Calculated properties

Within r2SCAN+rVV10, Sn₃Te₄ (tin telluride) (space group R-3m, #166) is found to have a ΔEf of -0.3 eV atom⁻¹.

Within r²SCAN, BaRu₂B₂ (barium ruthenium boride) (space group I4/mmm, #139) is found to have a V/N of 18 A^3/atom.

Within r²SCAN, SrAl₂Si₂ (strontium aluminum silicide) (space group P-3m1, #164) is found to have a density ρ of 2.90 g cm⁻³, a decomposition energy ΔEd (compound minus competing phases) of -63 meV/atom, a cohesive energy per atom of 4.02 eV atom⁻¹ and a density of states at the Fermi energy of 0.08 per eV per atom.

Within r2SCAN+rVV10, Sr₂ZnN₂ (strontium zinc nitride) (space group I4/mmm, #139) is found to have a density ρ of 4.76 g cm⁻³, a decomposition energy ΔEd (compound minus competing phases) of -146 meV/atom and a cohesive energy per atom of 3.80 eV atom⁻¹.

Within r²SCAN, ordered ThNI₀.₅Cl₀.₅ (space group P4mm, #99) is found to have a ΔEf of -2.2 eV atom⁻¹.

NaCl·H₂O (space group Pmma, #51) was studied in r2SCAN+rVV10, where its density ρ equals 1.85 g cm⁻³, its decomposition energy ΔEd (compound minus competing phases) equals 14 meV/atom and its cohesive energy per atom equals 3.48 eV atom⁻¹.

The (110) surface of ScPt2Al (space group Fm-3m) was studied in r²SCAN, where its surface energy per unit area equals 1.2 J m⁻².

HgMo₆S₈ Chevrel phase was studied in r²SCAN, where its V/N equals 19 A^3/atom.